Computed values

hydroxyl-terminated wurtzite ZnO(0001) with bridging OH at a surface density of 5.6 nm⁻², Zn atom (in C2H5OZn; bonded to O, and to 2 O of the surface) of the adsorbed product of the step O-ZnEt* + H2O2 → O-Zn(OEt)* + H2O (earlier: ZnEt2 binds at O-H and loses Et as C2H6), adsorbate coverage of 0.92 per nm²
functional: PBEsol ΔSCF on r2SCAN+rVV10 geometries
remark: its lab check passed, but had no case like this; the slab has an unscreened polarization field; the slab's own field lowers the top's lines by roughly 0.2 eV against the substrate's; its calibration, in a metal, may not carry over; the product may have lower forms
binding energy E_b of the zinc 2p3/2 level with respect to the vacuum level of the surface without adsorbates (calibrated to one measured line): 1024.46 eV